{"compound": "ordered Zr0.25Ti0.75Si", "space_group": "Pmmm", "method": "DFT (PBEsol)", "unit-cell parameter a [angstrom]": 3.658, "b-axis length [angstrom]": 4.276, "lattice parameter c [angstrom]": 7.664, "density [g/cm3]": 4.809, "mean nearest-neighbour (NN) spacing [angstrom]": 2.626, "mean nearest-neighbour (NN) distance of zirconium for a coordination number of 12 [angstrom]": 2.808}
{"compound": "alpha-CaF2", "experiment": "a = 5.464 Å (fcc, 298 K)", "method": "DFT (PBEsol)", "unit-cell parameter a [angstrom]": 5.425}
{"compound": "Pt3PdSi4", "space_group": "Pm", "system": "Ag(Pd), 1-in-4 replacement", "method": "DFT (PBE)", "unit-cell parameter a [angstrom]": 5.661, "b-axis length [angstrom]": 3.618, "lattice parameter c [angstrom]": 6.029, "⟨d⟩ from the doped site to its 10 NNs [angstrom]": 2.735, "relative change in volume per atom [%]": 0.851}
{"compound": "Sn2SSe", "space_group": "Pmc21", "method": "rev-vdW-DF2", "unit-cell parameter a [angstrom]": 4.110, "b-axis length [angstrom]": 4.416, "lattice parameter c [angstrom]": 11.52, "density [g/cm3]": 5.537, "mean nearest-neighbour (NN) spacing [angstrom]": 2.694, "mean interlayer spacing ⟨d⟩ [angstrom]": 5.758}